Simulation summary

r2SCAN+rVV10 gives zinc- and molybdenum-codoped wurtzite AlN, with 6.25% and 2.08% of cation sites occupied, respectively (stress-free, one quasi-random Al44Zn3MoN48 cell, uniform polarization reversal through the layered hexagonal structure) a mean anion–cation relative displacement of 1.176 angstrom and a Z* of an anion averaged over its travel of -2.98 e.
r2SCAN+rVV10 predicts that zinc- and tantalum-codoped wurtzite GaN, with 8.33% and 4.17% of cation sites occupied, respectively (stress-free, one quasi-random Ga42Zn4Ta2N48 cell, uniform polarization reversal through the layered hexagonal structure) has a mean anion–cation relative displacement of 1.278 angstrom and a Z* of an anion averaged over its travel of -2.96 e.
r2SCAN+rVV10 gives polar orthorhombic (Pca21) HfO$_2$ ((011) film at +2% biaxial strain, uniform polarization reversal with oxygen crossing the cation planes, through Pbcm) a mean anion–cation relative displacement of 0.732 angstrom and a Z* of an anion averaged over its travel of -2.06 e.
r2SCAN+rVV10 gives Pca2₁ Hf$_{0.5}$Zr$_{0.5}$O$_2$ with 3.12% Ga on cation sites and 1.56% F on anion sites (stress-free, one quasi-random Zr16Hf15GaO63F cell, uniform polarization reversal with the polar and spacer layers swapping roles) a mean anion–cation relative displacement of 0.548 angstrom and a Z* of an anion averaged over its travel of -1.94 e.
r2SCAN+rVV10 gives La,Al-codoped polar orthorhombic (Pca2_1) HfO$_2$ with La on 3.12% and Al on 3.12% of the cation sites and compensating vacancies on 1.56% of the O sites (stress-free, one quasi-random Hf30LaAlO63 cell, uniform polarization reversal with oxygen crossing the cation planes, through Pbcm) a mean anion–cation relative displacement of 0.705 angstrom and a Z* of an anion averaged over its travel of -2.03 e.
r2SCAN+rVV10 predicts that the polar Pca2₁ phase of Hf$_{0.5}$Zr$_{0.5}$O$_2$ with 18.8 cat.% Sn (stress-free, one quasi-random Hf13Zr13Sn6O64 cell, uniform polarization reversal with oxygen crossing the cation planes, through Pbcm) has a mean anion–cation relative displacement of 0.756 angstrom and a Z* of an anion averaged over its travel of -2.06 e.
r2SCAN+rVV10 predicts that Al- and Ta-codoped o-HfO$_2$ (Pca2₁), Al at 12.5% and Ta at 12.5% of the cation sublattice (stress-free, one quasi-random Hf24Al4Ta4O64 cell, uniform polarization reversal through the tetragonal structure) (remark: the tetragonal structure is no minimum here, so the path may pass by others) has a mean anion–cation relative displacement of 0.361 angstrom and a Z* of an anion averaged over its travel of -1.93 e.
r2SCAN+rVV10 gives polar orthorhombic (Pca21) ZrO2 with Ga on 6.25% of the cation sites and Ta on 6.25% of the cation sites (stress-free, one quasi-random Zr28Ga2Ta2O64 cell, uniform polarization reversal through the tetragonal structure) a mean anion–cation relative displacement of 0.518 angstrom and a Z* of an anion averaged over its travel of -1.97 e.
r2SCAN+rVV10 predicts that polar Pca21 HfO$_2$ containing 6.25 Al atoms per 100 cation sites and 1.56 compensating vacancies per 100 O sites (dopants successively filling adjacent cation sheets normal to [001]) (stress-free, Hf30Al2O63 cell, uniform polarization reversal with oxygen crossing the cation planes, through Pbcm) has a mean anion–cation relative displacement of 0.726 angstrom and a Z* of an anion averaged over its travel of -2.02 e.
r2SCAN+rVV10 predicts that polar orthorhombic (Pca21) Hf0.5Zr0.5O2 with Gd on 6.25% of the cation sites, Si on 3.12% of the cation sites and compensating vacancies on 1.56% of the O sites (stress-free, one quasi-random Zr15Hf14Gd2SiO63 cell, uniform polarization reversal through the tetragonal structure) has a mean anion–cation relative displacement of 0.473 angstrom and a Z* of an anion averaged over its travel of -1.97 e.
r2SCAN+rVV10 gives Ca-doped polar orthorhombic Hf$_{0.5}$Zr$_{0.5}$O$_2$ (Pca2₁) with Ca on 3.12% of cation sites and charge-compensating vacancies on 1.56% of O sites ((111) film at -3% biaxial strain, one quasi-random Zr16Hf15CaO63 cell, uniform polarization reversal with oxygen crossing the cation planes, through Pbcm) a mean anion–cation relative displacement of 0.660 angstrom and a Z* of an anion averaged over its travel of -2.01 e.
r2SCAN+rVV10 predicts that Y-doped polar orthorhombic ZrO$_2$ (Pca2₁) with Y on 6.25% of cation sites and charge-compensating vacancies on 1.56% of O sites ((111) film at -2% biaxial strain, one quasi-random Zr30Y2O63 cell, uniform polarization reversal through the tetragonal structure) has a mean anion–cation relative displacement of 0.541 angstrom and a Z* of an anion averaged over its travel of -1.98 e.